First-principles data

r2SCAN gives CdAl$_{10}$O$_{16}$ [R3m] a volume of 9.6 Å³ per atom.